## Co₂Fe(10-10) surface (P-3m1, no. 164), 10.2-Å-thick slab
PBEsol+DMFT results
max. long-lived d moment (PM state): 2.695 Bohr magnetons
maximum short-time (τ = 0) d-shell moment: 2.864 Bohr magnetons

## CoMn₂Cr (P4/mmm, no. 123)
PBEsol+DMFT results
max. long-lived d moment (PM state): 2.902 Bohr magnetons
maximum short-time (τ = 0) d-shell moment: 3.267 Bohr magnetons

## BaSrMn2O5 (P4/mmm), Zn substituting for Mn, 1 in 8
PBEsol+DMFT results
remark: not the ground state
max. long-lived d moment (PM state): 3.836 Bohr magnetons
maximum short-time (τ = 0) d-shell moment: 3.930 Bohr magnetons

## Ni2As (Fm-3m)
PBEsol+DMFT results
max. long-lived d moment (PM state): 0.098 Bohr magnetons
maximum short-time (τ = 0) d-shell moment: 1.003 Bohr magnetons

## Ru2Ir2Co3 (Cm)
PBEsol+DMFT results
max. long-lived d moment (PM state): 0.735 Bohr magnetons
maximum short-time (τ = 0) d-shell moment: 1.616 Bohr magnetons
mass enhancement m*/m: 1.798

## Zn₂RhBa(11-20) surface (R3m, no. 160), 4.4-Å-thick slab
PBEsol+DMFT results
max. long-lived d moment (PM state): 0.024 Bohr magnetons
maximum short-time (τ = 0) d-shell moment: 0.874 Bohr magnetons
mass enhancement m*/m: 1.019

## Al₃Ni₂V (P4/mmm, no. 123), neutral Al-site vacancy (14-fold site), 24-atom simulation cell
PBEsol+DMFT results
max. long-lived d moment (PM state): 0.358 Bohr magnetons
maximum short-time (τ = 0) d-shell moment: 1.900 Bohr magnetons

## MnK₂I₅(100) surface (I4mm, no. 107), 4.2-Å-thick slab
PBEsol+DMFT results
max. long-lived d moment (PM state): 4.373 Bohr magnetons
maximum short-time (τ = 0) d-shell moment: 4.447 Bohr magnetons

## MnBa₃Sb₂O₆ (P-3, no. 147), substitutional K on the Ba site (9-fold site), substitution level 1/9
PBEsol+DMFT results
max. long-lived d moment (PM state): 4.772 Bohr magnetons
maximum short-time (τ = 0) d-shell moment: 4.797 Bohr magnetons

## Pd₄RhFe₄ (I4/mmm, no. 139)
PBEsol+DMFT results
max. long-lived d moment (PM state): 2.770 Bohr magnetons
maximum short-time (τ = 0) d-shell moment: 2.928 Bohr magnetons

## chalcopyrite copper indium diselenide, substitutional Ni on the Cu site, 10% Ni doping
PBEsol+DMFT results
max. long-lived d moment (PM state): 0.921 Bohr magnetons
maximum short-time (τ = 0) d-shell moment: 1.038 Bohr magnetons

## Nb₅Se₄ (I4/m, no. 87)
PBEsol+DMFT results
max. long-lived d moment (PM state): 0.096 Bohr magnetons
maximum short-time (τ = 0) d-shell moment: 1.706 Bohr magnetons